Calculated properties

Mg₂Hg₂S₃Te (Cmmm) by hybrid DFT (HSE06) -> DOS near E_F (about ±0.2 eV) 0.139 states/eV per atom, Hill shear modulus 30.78 GPa, VRH Young's modulus 80.59 GPa, ν_VRH 0.309, longitudinal sound velocity v_l (polycrystalline) 4.146 km/s, v_t (polycrystal) 2.179 km/s
vanadium(II) selenide (P6₃/mmc), +2% strain applied along the [0001] axis by r²SCAN-L (remark: not the ground state) -> DOS near E_F (about ±0.2 eV) 0.302 states/eV per atom, average v_F 2.526 10⁵ m/s, spin polarisation in the vicinity of the Fermi level 15.18 %, highest spin moment of any atom 2.570 Bohr magnetons